DFT results

We ran TASK on B_Si near the interface of SiO2 with the polar (0001) and (000-1) faces of 4H-SiC (SiO2 on carbon-face (000-1) 4H-SiC, site in the SiC 1.5 Å away from interface 2, with 4 nearest-neighbour C) (remark: one site in one model; the same calculation in HSE06 missed its lab check) and found that its effective correlation energy U_eff at charge state 0 is 0.23 eV.